Calculated properties

compound	space group	case	functional	remark	result	experimental value
hexagonal Al2H3P3O9	P63/m	fluorine on the oxygen site (F_O) (2-fold site), 1 in 18	GGA-PBE	-	lattice constant a 8.077 Å; unit-cell edge length c 7.230 Å; mean distance between the dopant and the closest atom 1.716 Å; ΔV/V (per-atom volumes) 2.300 %	-
trigonal Sn3Cu2AuNi6(10-10) slab	P-3m1	3.6 Å film	GGA-PBE	-	work function 4.38 eV	-
zinc-blende indium arsenide	F-43m	-	LDA	-	lattice constant a 6.015 Å	a = 6.058 Å (sphalerite, 298 K)
L12 ZrIr3	Pm-3m	(111) surface, 9.2 Å film	GGA-PBE	-	work function 4.74 eV	-
monoclinic Bi2Sb2SeTe5	Cm	-	GGA-PBEsol	-	formation energy per atom -0.19 eV/atom	-
SnZrHf2Se4Te3S	-	nanosheet	GGA-PBE	doubtful	work function 5.16 eV	-
C15 NbCr2	Fd-3m	neutral Cr vacancy, 24-atom cell, Nb-rich	LDA	doubtful: it includes the strain energy of another functional's geometry	defect formation energy 3.12 eV	-
monoclinic Lu3YO3S3	Pm	-	MACE-MPA-0 (machine-learned potential)	-	formation energy per atom -2.86 eV/atom	-